Calculated properties

Task: estimate the r2SCAN result for iron arsenide (space group P6$_3$/mmc, hexagonal).
Answer: magnetic moment 0.00 μB per atom

Task: estimate the r²SCAN+rVV10 result for PbZrO$_4$ (space group P2/c, monoclinic).
Answer: magnetic moment 0.00 μB per atom

Q: What does r²SCAN+rVV10 give for MgGa2SiN4 (space group Pmn21)?
A: The magnetic moment is 0.00 μB per atom.

Q: What does PBEsol give for Ti$_4$Nb$_3$Mo$_2$ (space group P$\bar{1}$, triclinic)?
A: The magnetic moment is 0.00 μB per atom.